| Compound | System | Theory | Remark | Shortest bond length Cl-Mo (to the surface) [Å] | Longest bond length Cl-Mo (to the surface) [Å] | Height above the adsorbate-free surface's top heavy atom [Å] |
|---|---|---|---|---|---|---|
| bare Mo(110) | Cl atom (bonded to 3 Mo of the surface; one of 2 alike) of reacted TaCl5 (split into Cl3Ta (on Mo) and 2 × Cl (on Mo)), coverage 0.89 per nm² | r2SCAN+rVV10 | other products may be lower | 2.52 | 2.55 | 1.9 |